DFT results

clean (110)-oriented NiAl surface, Si atom (in Cl5Si2; bonded to 2 Cl and Si, and to Ni of the surface) of reacted Si2Cl6 (split into Cl5Si2 (on Ni) and Cl (on Al and Ni)), coverage 1.08 × 10¹⁴ cm⁻² | r2SCAN ΔSCF on r2SCAN+rVV10 geometries (remark: its lab check passed, but had no case like this; other products may be lower) | core-level Si 2p3/2 binding energy (from the Fermi level, calibrated to one measured line) 100.99 eV